{"compound": "PtAl₂", "space_group": "Fm3̄m, #225", "system": "interstitial N, another low site, N next to 4 Al, host Pt displaced off the lattice sites, 0.94 Å from the nearest ideal Pt site", "method": "r²SCAN", "minimum N-Al distance [Å]": 1.92}